{"compound": "4H-carborundum", "space_group": "P63mc", "system": "nitrogen dopant on a silicon site (N_Si)", "method": "r2SCAN, against HSE06's band edges", "donor depth below Ec [eV]": 1.31, "acceptor charge transition level referenced to the VBM [eV]": 2.36, "depth of the defect's deepest level from the nearer band edge [eV]": 1.31}